DFT results

## CuO (P42/mmc), (101) surface, 5.1 Å film
PET-OMAD-S (machine-learned potential) results
surface energy: 0.59 J/m2

## (110) GaSb surface, 17.3 Å slab
DFT-PBE results
remark: doubtful: it includes the strain energy of another functional's geometry
surface energy: 0.47 J/m2

## (010) monoclinic ordered Ga₀.₅Al₀.₅As surface (Cm), 10.1 Å slab
PET-OMat-S (machine-learned potential) results
surface energy: 0.64 J/m2

## (010) monoclinic TiVSi₄ surface (P2₁/m), 7.1 Å slab
DFT-PBE results
surface energy: 1.45 J/m2

## (11-20) hexagonal Ge₃C surface (P-6m2), 3.6 Å slab
MACE-MPA-0 (machine-learned potential) results
surface energy: 0.24 J/m2

## Na3I2Br (P-6m2), (11-20) surface, 8.6 Å film
r2SCAN+D4 results
remark: doubtful: it includes the strain energy of another functional's geometry
surface energy: 0.24 J/m2

## (010) orthorhombic CeSi surface (Pnma), 3.8 Å slab
PET-OMat-S (machine-learned potential) results
surface energy: 0.88 J/m2

## (100) orthorhombic ZrCoH₃ surface (Cmcm), 5.3 Å slab
PET-OMat-S (machine-learned potential) results
surface energy: 1.55 J/m2